Within r²SCAN, Sc$_3$Hf$_5$N$_8$ in R$\bar{3}$m, No. 166 is found to have an rms thermal displacement of Sc atoms parallel to c at 298 K of 0.056 Å, a u$_{rms}$,⊥c(Sc, 298 K) of 0.056 Å, an rms thermal displacement of Hf atoms parallel to c at 298 K of 0.051 Å, a u$_{rms}$,⊥c(Hf, 298 K) of 0.051 Å, an rms thermal displacement of N atoms parallel to c at 298 K of 0.060 Å and a u$_{rms}$,⊥c(N, 298 K) of 0.060 Å.
Within r2SCAN+U, perovskite InCrO$_3$ is found to have a u$_{rms}$(O) along a at 298 K of 0.073 Å, a r.m.s. amplitude of vibration of oxygen parallel to the b axis at 298 K of 0.082 Å and an rms thermal displacement of O atoms parallel to c at 298 K of 0.074 Å.
LiMnPO$_4$ in Cmcm, No. 63 was studied in r2SCAN+U, where its u$_{rms}$(Li) along a at 298 K equals 0.156 Å, its r.m.s. amplitude of vibration of lithium parallel to the b axis at 298 K equals 0.106 Å, its rms thermal displacement of Li atoms parallel to c at 298 K equals 0.107 Å, its u$_{rms}$(Mn) along a at 298 K equals 0.089 Å, its r.m.s. amplitude of vibration of manganese parallel to the b axis at 298 K equals 0.078 Å and its rms thermal displacement of Mn atoms parallel to c at 298 K equals 0.077 Å.
FeSbS in P2$_1$/c, No. 14 was studied in r²SCAN, where its u$_{rms}$(S) along a at 298 K equals 0.061 Å, its r.m.s. amplitude of vibration of sulfur parallel to the b axis at 298 K equals 0.060 Å and its rms thermal displacement of S atoms parallel to c at 298 K equals 0.060 Å.
Ba$_2$Ge$_2$Se$_5$ in Pnma, No. 62 was studied in r2SCAN+rVV10, where its u$_{rms}$(Ba) along a at 298 K equals 0.119 Å, its r.m.s. amplitude of vibration of barium parallel to the b axis at 298 K equals 0.108 Å, its rms thermal displacement of Ba atoms parallel to c at 298 K equals 0.124 Å, its u$_{rms}$(Ge) along a at 298 K equals 0.113 Å, its r.m.s. amplitude of vibration of germanium parallel to the b axis at 298 K equals 0.132 Å and its rms thermal displacement of Ge atoms parallel to c at 298 K equals 0.117 Å.
Within r2SCAN+U, Al$_3$CrO$_6$ in Pc, No. 7 is found to have a u$_{rms}$(Al) along a at 298 K of 0.055 Å, a r.m.s. amplitude of vibration of aluminum parallel to the b axis at 298 K of 0.054 Å, an rms thermal displacement of Al atoms parallel to c at 298 K of 0.056 Å, a u$_{rms}$(Cr) along a at 298 K of 0.049 Å, a r.m.s. amplitude of vibration of chromium parallel to the b axis at 298 K of 0.048 Å and an rms thermal displacement of Cr atoms parallel to c at 298 K of 0.048 Å.
Mn(N2H5)2(SO4)2 in P-1 was studied in r2SCAN+U+rVV10, where its u$_{rms}$(H) along a at 298 K equals 0.182 Å, its r.m.s. amplitude of vibration of hydrogen parallel to the b axis at 298 K equals 0.186 Å, its rms thermal displacement of H atoms parallel to c at 298 K equals 0.187 Å, its u$_{rms}$(S) along a at 298 K equals 0.091 Å, its r.m.s. amplitude of vibration of sulfur parallel to the b axis at 298 K equals 0.105 Å and its rms thermal displacement of S atoms parallel to c at 298 K equals 0.108 Å.
Within r²SCAN, BiGa2S4 in P4/nnc is found to have an rms thermal displacement of Bi atoms parallel to c at 298 K of 0.104 Å, a u$_{rms}$,⊥c(Bi, 298 K) of 0.116 Å, an rms thermal displacement of Ga atoms parallel to c at 298 K of 0.086 Å, a u$_{rms}$,⊥c(Ga, 298 K) of 0.121 Å, an rms thermal displacement of S atoms parallel to c at 298 K of 0.104 Å and a u$_{rms}$,⊥c(S, 298 K) of 0.115 Å.
Ba$_3$Si$_2$B$_6$O$_{16}$ in P$\bar{1}$, No. 2 was studied in r²SCAN, where its u$_{rms}$(B) along a at 298 K equals 0.073 Å, its r.m.s. amplitude of vibration of boron parallel to the b axis at 298 K equals 0.075 Å, its rms thermal displacement of B atoms parallel to c at 298 K equals 0.071 Å, its u$_{rms}$(O) along a at 298 K equals 0.085 Å, its r.m.s. amplitude of vibration of oxygen parallel to the b axis at 298 K equals 0.092 Å and its rms thermal displacement of O atoms parallel to c at 298 K equals 0.088 Å.
Within r²SCAN, LiUN$_2$ in I4$_1$/amd, No. 141 is found to have an rms thermal displacement of Li atoms parallel to c at 298 K of 0.157 Å, a u$_{rms}$,⊥c(Li, 298 K) of 0.106 Å, an rms thermal displacement of U atoms parallel to c at 298 K of 0.057 Å, a u$_{rms}$,⊥c(U, 298 K) of 0.053 Å, an rms thermal displacement of N atoms parallel to c at 298 K of 0.082 Å and a u$_{rms}$,⊥c(N, 298 K) of 0.084 Å.
fergusonite LaNbO4 in C2/c was studied in r²SCAN, where its u$_{rms}$(La) along a at 298 K equals 0.077 Å, its r.m.s. amplitude of vibration of lanthanum parallel to the b axis at 298 K equals 0.076 Å, its rms thermal displacement of La atoms parallel to c at 298 K equals 0.081 Å, its u$_{rms}$(Nb) along a at 298 K equals 0.078 Å, its r.m.s. amplitude of vibration of niobium parallel to the b axis at 298 K equals 0.088 Å and its rms thermal displacement of Nb atoms parallel to c at 298 K equals 0.072 Å.
Pr2Te4O11 in C2/c was studied in r²SCAN, where its u$_{rms}$(O) along a at 298 K equals 0.102 Å, its r.m.s. amplitude of vibration of oxygen parallel to the b axis at 298 K equals 0.108 Å and its rms thermal displacement of O atoms parallel to c at 298 K equals 0.112 Å.
Within r²SCAN, Rb$_2$Pd$_3$S$_4$ in Fddd, No. 70 is found to have a u$_{rms}$(Rb) along a at 298 K of 0.179 Å, a r.m.s. amplitude of vibration of rubidium parallel to the b axis at 298 K of 0.177 Å, an rms thermal displacement of Rb atoms parallel to c at 298 K of 0.170 Å, a u$_{rms}$(Pd) along a at 298 K of 0.113 Å, a r.m.s. amplitude of vibration of palladium parallel to the b axis at 298 K of 0.118 Å and an rms thermal displacement of Pd atoms parallel to c at 298 K of 0.146 Å.
Within r2SCAN+U, Cu$_3$Ni(OH)$_6$Cl$_2$ in R$\bar{3}$m, No. 166 is found to have an rms thermal displacement of Cu atoms parallel to c at 298 K of 0.102 Å, a u$_{rms}$,⊥c(Cu, 298 K) of 0.090 Å, an rms thermal displacement of Ni atoms parallel to c at 298 K of 0.079 Å, a u$_{rms}$,⊥c(Ni, 298 K) of 0.089 Å, an rms thermal displacement of O atoms parallel to c at 298 K of 0.101 Å and a u$_{rms}$,⊥c(O, 298 K) of 0.092 Å.
Within r²SCAN, Na4TiO4 in P-1 is found to have a u$_{rms}$(O) along a at 298 K of 0.103 Å, a r.m.s. amplitude of vibration of oxygen parallel to the b axis at 298 K of 0.103 Å and an rms thermal displacement of O atoms parallel to c at 298 K of 0.104 Å.
BaZnCl$_4$ in Pnna, No. 52 was studied in r2SCAN+rVV10, where its u$_{rms}$(Ba) along a at 298 K equals 0.124 Å, its r.m.s. amplitude of vibration of barium parallel to the b axis at 298 K equals 0.136 Å, its rms thermal displacement of Ba atoms parallel to c at 298 K equals 0.142 Å, its u$_{rms}$(Zn) along a at 298 K equals 0.128 Å, its r.m.s. amplitude of vibration of zinc parallel to the b axis at 298 K equals 0.169 Å and its rms thermal displacement of Zn atoms parallel to c at 298 K equals 0.155 Å.